Formula, Case, Functional, Remark, Initial-state In 1s binding-energy shift (relative to its element's mean in the defect-free film) [eV], Initial-state In 1s binding-energy shift (relative to the same atom without the defect) [eV]
low-density non-crystalline InGaZnO₄ (mass density 4.75 g/cm³), "In atom (bonded to 5 O and 1 H; to 6 O without the defect; 1.96 Å from the defect) at an O vacancy holding one H (charge -1; as H on metal; the missing O was bonded to 3 In; nearest metals In at 2.0 Å, In at 2.2 Å, In at 2.3 Å, Ga at 3.2 Å and Zn at 3.6 Å)", r2SCAN, "not checked against measurements; a learned potential made the glass; it may ionize in a larger cell; metals trap two of the electrons, and in HSE06 such forms are almost never as stable as charge +1; without the cell's charged background, about 0.2 eV higher per unit of positive charge; with the core hole its sign may differ", -0.39, 0.20